Computed values

α-quartz SiO2, F substituting for O, total magnetic moment 0 μB for q = +1 and 1 μB for q = 0
functional: DFT (r2SCAN)
remark: one charge is never the lowest (negative U); one vibration describes it poorly; from an extrapolated curve; such values missed their lab check
Huang–Rhys S of the final charge state 0 after a vertical transition at the geometry of charge state +1: 87

the gas-phase dissociation GeCp(OH) → Ge(OH) + Cp
functional: B2GP-PLYP-D3(BJ)//ωB97X-D3(BJ)
remark: not checked against measurements
ΔE_diss(0 K): 2.92 eV

Rh_6/(2×2)-O/Ru(0001) (θ_O = 0.25 ML, O at hcp sites), no chemical reaction with the support
functional: RPBE
remark: the same calculation in r2SCAN+rVV10 missed its lab check; a larger cell may hold a lower, longer shape; rests on an intact structure that is metastable against reacting with the surface
energy of the heaped or upright form less the flat-lying form: 0.91 eV

unimolecular decomposition of NiBr2(g) to NiBr(g) and Br(g)
functional: r²SCAN-D4//ωB97X-D3(BJ)
remark: not checked against measurements
ΔE_diss(0 K): 3.71 eV